[GGA-PBEsol] NbWGeSi3 [Amm2, #38], (100) biaxial strain, ε∥ = +3.6%, ε⊥ = 0: mean distance to the nearest neighbour = 2.676 Å, shortest distance from Nb to its first shell of neighbours = 2.669 Å, longest distance from Nb to its first shell of neighbours = 2.804 Å